DFT results

When Ti2RhPdAl2 (space group P-6m2, no. 187) is calculated with r2SCAN, the V/N is 14.9 Å^3/atom. We ran r²SCAN+rVV10 shifted to the HSE06 gap on C6H4MoN6O8Zn2 (space group I-42m, no. 121) and found that its threshold energy for direct absorption of 1 per micrometer is 3.51 eV, its computed absorption onset relative to the band gap is 0.00 eV, its threshold energy for direct absorption of 10 per micrometer is 3.53 eV, its direct contribution to the absorption coefficient at 589 nm is 0.00 per μm and its photovoltaic efficiency limit of a 0.5 μm film from direct optical transitions is 1.2 %. We ran r2SCAN on RbH2I3O9 (space group P1, no. 1) and found that its electron DOS mass mde is 5.9 mₑ, its effective DOS Nc (T = 300 K) is 3.6e+20 cm^-3, its energy of the next conduction band above the lowest one is 0.12 eV, its mh* is 4.2 mₑ, its valence band DOS mass is 6.7 mₑ and its NV (300 K) is 4.4e+20 cm^-3. We ran r²SCAN+rVV10 on K2TiTeS2 (space group Cmcm) and found that its EFG tensor eigenvalue Vzz for K is 1.33 ×10²¹ V/m², its K quadrupolar asymmetry parameter ηQ is 0.99, its unsigned quadrupole coupling constant (QCC) of K is 1.94 MHz, its position of the highest-frequency peak in the potassium NQR spectrum is 1.12 MHz, its EFG tensor eigenvalue Vzz for Ti is 3.82 ×10²¹ V/m² and its Ti quadrupolar asymmetry parameter ηQ is 0.41. We ran r2SCAN on Zn3V2TeO10 (space group P2_1/c, no. 14) and found that its energy above hull (E_hull) is 0.0 meV atom⁻¹, its atomisation energy per atom is 4.74 eV per atom, its density ρ is 4.48 g/cm3 and its formation energy per atom including spin-orbit coupling is -1.961 eV per atom. Experimentally, Zn3V2TeO10 (monoclinic) has a density of 4.447 g/cm³ (from X-ray cell). When LaZnZr2N4 (space group Cmcm, no. 63) is calculated with r2SCAN, the reflectance at 450 nm is 24 %, the reflectance at 550 nm is 18 %, the reflectance at 633 nm is 21 % and the reflectance at 650 nm is 21 %. When Eu2Pt3Si5 (space group Ibam) is calculated with r2SCAN, the Si 3p electron count per atom (filled states) is 2.7 and the Si 3p-band center vs. EF (occupied states) is -4.09 eV. We ran r2SCAN on Sc3CoGa2 (space group Pnma, no. 62) and found that its net magnetization is 0.00 μ_B/atom.